DFT results

Calculations on an isolated Ta adatom at the A-type step (square microfacet) of Ir(111) with RPBE (remark: the same calculation in r2SCAN+rVV10 missed its lab check on barriers) yield a hopping barrier on the upper terrace of 0.551 eV, a hopping barrier along the step's foot of 0.974 eV, a barrier for descending the step by a hop, from its upper edge of 1.176 eV, a Ehrlich-Schwoebel barrier by a hop (descent saddle less terrace saddle) of 0.627 eV, a barrier for descending the step by exchange, from its upper edge of 0.596 eV and a Ehrlich-Schwoebel barrier by exchange (descent saddle less terrace saddle) of 0.047 eV.